DFT results

G0W0@r²SCAN gives Li(NH3)Cl [Cmc21] (start: r²SCAN) a least direct gap by G0W0 from r2SCAN of 8.69 eV and an excess of the least direct gap over the band gap by G0W0 from r2SCAN of 0.00 eV.
G0W0@r²SCAN predicts that BaSrGeO4 [Pnma] (start: r²SCAN) has a least direct gap by G0W0 from r2SCAN of 6.68 eV and an excess of the least direct gap over the band gap by G0W0 from r2SCAN of 0.00 eV.
G0W0@r²SCAN predicts that K3As7 [R3m] (start: r²SCAN) has a least direct gap by G0W0 from r2SCAN of 2.12 eV and an excess of the least direct gap over the band gap by G0W0 from r2SCAN of 0.24 eV.
G0W0@r²SCAN gives half-Heusler ZrRhBi (start: r²SCAN) a least direct gap by G0W0 from r2SCAN of 1.64 eV and an excess of the least direct gap over the band gap by G0W0 from r2SCAN of 0.22 eV.